r2SCAN predicts that HfSiC$_{2}$ (space group No. 186) has an electron effective mass of 0.34 m0. PBEsol gives defect chalcopyrite ZnGa2Se4 (space group I-4) (-1% biaxial strain in the (001) plane) an electron effective mass of 0.13 m0.